Simulation summary

PET-OMat-S (machine-learned potential) gives triclinic NbNi$_{5}$ (P-1, No. 2) a volume per atom of 11.9 A^3/atom.